First-principles data

* SnAgAu2 (#187), in the Au2CuSn lattice: GGA-PBEsol N(E) within ~0.2 eV of EF 0.341 states/eV per atom, avg. Fermi velocity vF 10.27 10⁵ m/s